Calculated properties

amorphous silicon aluminum oxynitride (Si₀.₇₈Al₀.₂₂O₁.₃₅₁N₀.₃₅₉) was studied in r2SCAN+rVV10 (remark: a learned potential made the glass), where its electronic dielectric constant equals 2.65 and its static dielectric constant equals 5.59.
Within r2SCAN+rVV10, a-Nb₀.₅La₀.₃₅Hf₀.₁₅O₂.₀₇ (remark: a learned potential made the glass) is found to have an electronic dielectric constant of 4.41 and a static dielectric constant of 23.9.
Within r2SCAN+rVV10, a-Si₀.₇₄P₀.₂₆O₂.₁₃ (remark: a learned potential made the glass; the cells have voids) is found to have an electronic dielectric constant of 2.16 and a static dielectric constant of 4.15.
Within r2SCAN+rVV10, a-Te₀.₄₄Ge₀.₃₅Se₀.₂₁ (remark: a learned potential made the glass) is found to have an electronic dielectric constant of 12.8 and a static dielectric constant of 25.6.
Within r2SCAN+rVV10, a-Zr₀.₆Ta₀.₂₃Ge₀.₁₇O₂.₁₂ (remark: a learned potential made the glass) is found to have an electronic dielectric constant of 4.32 and a static dielectric constant of 19.8.
Within r2SCAN+rVV10, amorphous aluminum boron oxynitride (Al₀.₆₇B₀.₃₃O₁.₀₁₈N₀.₃₂₁) (remark: a learned potential made the glass) is found to have an electronic dielectric constant of 2.96 and a static dielectric constant of 7.64.
a-CaO-Al₂O₃-SiO₂-MgO (molar ratio 58.1:27.1:7.9:6.9) was studied in r2SCAN+rVV10 (remark: a learned potential made the glass), where its electronic dielectric constant equals 2.86 and its static dielectric constant equals 10.7.
amorphous Ge23As18Sb18Se41 was studied in r2SCAN+rVV10 (remark: a learned potential made the glass), where its electronic dielectric constant equals 11.7 and its static dielectric constant equals 19.3.
amorphous Sb22Ge21As19Se38 was studied in r2SCAN+rVV10 (remark: a learned potential made the glass), where its electronic dielectric constant equals 13.6 and its static dielectric constant equals 23.7.
a-Zn₀.₄₂Ga₀.₃Sn₀.₁₄W₀.₁₄O₁.₅₇ was studied in r2SCAN+rVV10 (remark: a learned potential made the glass), where its electronic dielectric constant equals 3.88 and its static dielectric constant equals 14.6.
amorphous Al73La16Ti11 oxide was studied in r2SCAN+rVV10 (remark: a learned potential made the glass), where its electronic dielectric constant equals 3.39 and its static dielectric constant equals 14.0.
Within r2SCAN+rVV10, amorphous Hf57Mg43 oxide (remark: a learned potential made the glass) is found to have an electronic dielectric constant of 3.84 and a static dielectric constant of 17.3.
Within r2SCAN+rVV10, a-Ti₀.₅Zr₀.₃₆Si₀.₁₄Ox (remark: a learned potential made the glass) is found to have an electronic dielectric constant of 4.66 and a static dielectric constant of 21.3.
Within r2SCAN+rVV10, a-Zr₀.₅₃Ta₀.₄₇O₂.₂₃ (remark: a learned potential made the glass) is found to have an electronic dielectric constant of 4.56 and a static dielectric constant of 25.4.
Within r2SCAN+rVV10, a-Al₀.₅₇Zn₀.₁₉Na₀.₁₄Si₀.₁O₁.₃₂ (remark: a learned potential made the glass) is found to have an electronic dielectric constant of 2.77 and a static dielectric constant of 8.30.
Within r2SCAN+rVV10, amorphous Sn69In22Ga9 oxide (remark: a learned potential made the glass) is found to have an electronic dielectric constant of 4.34 and a static dielectric constant of 15.2.
Within r2SCAN+rVV10, a-Sn₀.₅₄Ga₀.₂₃In₀.₁₄Zn₀.₀₉O₁.₇₂ (remark: a learned potential made the glass) is found to have an electronic dielectric constant of 4.24 and a static dielectric constant of 16.6.
a-ZrTiOx (Zr:Ti = 90:10) was studied in r2SCAN+rVV10 (remark: a learned potential made the glass), where its electronic dielectric constant equals 4.88 and its static dielectric constant equals 25.0.
amorphous Sn60Zn40 oxide was studied in r2SCAN+rVV10 (remark: a learned potential made the glass), where its electronic dielectric constant equals 4.32 and its static dielectric constant equals 15.3.
Within r2SCAN+rVV10, amorphous Sn29Al25In24Ga22 oxide (remark: a learned potential made the glass) is found to have an electronic dielectric constant of 3.88 and a static dielectric constant of 13.6.
a-Sc₀.₄₆Al₀.₃₃La₀.₂₁Ox was studied in r2SCAN+rVV10 (remark: a learned potential made the glass), where its electronic dielectric constant equals 3.83 and its static dielectric constant equals 17.9.
Within r2SCAN+rVV10, a-Si₀.₆₈B₀.₂₂Mg₀.₁O₁.₇₉ (remark: a learned potential made the glass; the cells have voids) is found to have an electronic dielectric constant of 2.21 and a static dielectric constant of 4.25.
a-SiO₂-B₂O₃-BaO-Na₂O-K₂O (molar ratio 69.4:10.8:3.1:10.4:6.3) was studied in r2SCAN+rVV10 (remark: a learned potential made the glass), where its electronic dielectric constant equals 2.23 and its static dielectric constant equals 5.85.
Within r2SCAN+rVV10, amorphous As5Se95 (remark: a learned potential made the glass) is found to have an electronic dielectric constant of 7.69 and a static dielectric constant of 9.74.
Within r2SCAN+rVV10, a-SiZrOx (Si:Zr = 90:10) (remark: a learned potential made the glass; the cells have voids) is found to have an electronic dielectric constant of 2.34 and a static dielectric constant of 4.56.
Within r2SCAN+rVV10, amorphous Ge33Se51Te16 (remark: a learned potential made the glass) is found to have an electronic dielectric constant of 8.32 and a static dielectric constant of 12.3.
amorphous Ge24Sb19Se44S13 was studied in r2SCAN+rVV10 (remark: a learned potential made the glass), where its electronic dielectric constant equals 9.31 and its static dielectric constant equals 17.4.
Within r2SCAN+rVV10, a-Si₀.₅Li₀.₂₅Sr₀.₂₅O₁.₃₈ (remark: a learned potential made the glass) is found to have an electronic dielectric constant of 2.55 and a static dielectric constant of 7.97.
a-Se₀.₅₃As₀.₄₇ was studied in r2SCAN+rVV10 (remark: a learned potential made the glass), where its electronic dielectric constant equals 8.37 and its static dielectric constant equals 11.6.
amorphous Nb61Si39 oxide was studied in r2SCAN+rVV10 (remark: a learned potential made the glass; the cells have voids), where its electronic dielectric constant equals 3.40 and its static dielectric constant equals 12.8.
a-Se₀.₆₉Sb₀.₁₉Ge₀.₁₂ was studied in r2SCAN+rVV10 (remark: a learned potential made the glass), where its electronic dielectric constant equals 8.44 and its static dielectric constant equals 16.0.
amorphous silicon zirconium boron oxynitride (Si₀.₇₇Zr₀.₁₅B₀.₀₈O₀.₆₉₂N₀.₈₄₅) was studied in r2SCAN+rVV10 (remark: a learned potential made the glass), where its electronic dielectric constant equals 3.67 and its static dielectric constant equals 8.59.